formula, space group, case, theory, remark, result
Hf3VC4, "Pm-3m, cubic", "Ta incorporated on the Hf sublattice, 1 in every 12 substituted", HSE03, -, density of states within about 0.4 eV of the Fermi level 0.242 states/eV per atom
CuInSn, "R-3m, rhombohedral", "neutral vacant Cu site, 24-site supercell", DFT (LDA), -, density of states within about 0.4 eV of the Fermi level 0.403 states/eV per atom
YPt3Ni2, P6/mmm, "neutral H interstitial, 36-atom cell", DFT-r2SCAN, -, density of states within about 0.4 eV of the Fermi level 0.803 states/eV per atom
SrRh2P2, "I4/mmm, tetragonal", -, DFT-r2SCAN, -, density of states within about 0.4 eV of the Fermi level 0.634 states/eV per atom
hexagonal dichromium nitride, -, "B incorporated on the N sublattice (site 1 of 2), x_B = 16.7%", LDA (VWN), -, density of states within about 0.4 eV of the Fermi level 1.087 states/eV per atom
SnPb, I-4m2, -, DFT-HSE06, "doubtful: the k-mesh, or the interpolation on it, may be too coarse", density of states within about 0.4 eV of the Fermi level 0.492 states/eV per atom
ZrSc2Ir6Co3, C2/m, -, DFT-PBEsol, -, density of states within about 0.4 eV of the Fermi level 1.139 states/eV per atom; spin polarisation near the Fermi level -14.90 %; shear modulus (Hill average) 118.7 GPa; Young's modulus (Hill average) 306.4 GPa; highest zone-centre vibration of the computed cell 294.1 cm⁻¹; largest spin moment on one atom 0.447 μB
YbAs (ytterbium arsenide), "Fm-3m, cubic", "Y incorporated on the Yb sublattice, 1 in every 16 substituted", DFT-r2SCAN, doubtful, density of states within about 0.4 eV of the Fermi level 4.864 states/eV per atom
Nb3Mo3Al2C4, "P3m1, trigonal", "neutral vacant Nb site (site 1 of 3), 48-site supercell", DFT-HSE06, "doubtful: the cells may differ in a second way, such as a distortion that only some of them made, so their differences needn't come from the stated change", density of states within about 0.4 eV of the Fermi level 0.349 states/eV per atom
CoNiCuSi, "F-43m, cubic", "Au incorporated on the Co sublattice, 1 in every 8 substituted", DFT (LDA), -, density of states within about 0.4 eV of the Fermi level 0.626 states/eV per atom; largest spin moment on one atom 0.001 μB
Y8Ge5Te, "I-4, tetragonal", "neutral C interstitial, 28-site supercell", r²SCAN+SOC, -, density of states within about 0.4 eV of the Fermi level 0.478 states/eV per atom
Mn4FeNi5, P2/m, -, DFT-PBEsol, -, density of states within about 0.4 eV of the Fermi level 1.333 states/eV per atom; spin polarisation near the Fermi level -17.86 %; largest spin moment on one atom 2.568 μB; energy of mixing from Mn2Fe3 and Mn2Ni3 in the R-3m structure -13.17 meV/atom
IrIn3, "P42/mnm, tetragonal", "Ag incorporated on the In sublattice (8-fold site), 1 in every 24 substituted", BEEF-vdW, -, density of states within about 0.4 eV of the Fermi level 0.336 states/eV per atom
MoPd12Au3, "P4/mmm, tetragonal", -, GAM, -, density of states within about 0.4 eV of the Fermi level 1.114 states/eV per atom
Rh3Pt, I4/mmm, -, HSEsol, -, density of states within about 0.4 eV of the Fermi level 1.007 states/eV per atom
Pd8In2Bi, "P4/mmm, tetragonal", "neutral Bi antisite on the Pd site (site 1 of 3), 33-site supercell", DFT-HSE06, -, density of states within about 0.4 eV of the Fermi level 0.239 states/eV per atom
CaZn4Si3, "P4/mmm, tetragonal", "As incorporated on the Si sublattice (5-fold site), x_As = 8.33%", DFT-PBEsol, -, density of states within about 0.4 eV of the Fermi level 0.205 states/eV per atom
ScNi2Zn10, "P-1, triclinic", "neutral Sc antisite on the Ni site (site 2 of 2), 26-site supercell", HSE03, -, density of states within about 0.4 eV of the Fermi level 0.334 states/eV per atom
Zr4V8W4C7N, Fmm2, -, DFT-HSE06, -, density of states within about 0.4 eV of the Fermi level 0.334 states/eV per atom
Sr2MgIr4Ge3, P-4m2, "neutral H interstitial, 30-atom cell", DFT-PBEsol, -, density of states within about 0.4 eV of the Fermi level 0.364 states/eV per atom
Sc5FeZn4, "P4/mmm, tetragonal", "Al incorporated on the Zn sublattice (next to 8 Sc and 6 Zn), 1 in every 16 substituted", DFT-PBEsol, -, density of states within about 0.4 eV of the Fermi level 0.812 states/eV per atom
Ti2Ga, Cmcm, "Hf substituting for Ti (next to 6 Ga and 6 Ti), 4.17% Hf", DFT-r2SCAN, -, density of states within about 0.4 eV of the Fermi level 0.928 states/eV per atom
In5GaAs2Sb4, Pm, "Sn substituting for Sb (site 4 of 4), 1 in 8", DFT-HSE06, -, density of states within about 0.4 eV of the Fermi level 0.386 states/eV per atom
La3Pt4Zn4, "Immm, orthorhombic", -, vdW-DF-cx, -, density of states within about 0.4 eV of the Fermi level 0.511 states/eV per atom